| formula | symmetry | case | theory | remark | (0/-) acceptor level above the valence band [eV] | ∂(ε(0/-1) − E$_{VBM}$)/∂P [meV/GPa] | pressure coefficient of the depth of the (0/-1) charge transition level below the conduction band edge [meV/GPa] |
|---|---|---|---|---|---|---|---|
| wurtzite AlN | P63mc | Be on Al's site next to Ca on Al's site, in its lowest form at each charge | r2SCAN | not checked against measurements | 0.25 | 7 | 35 |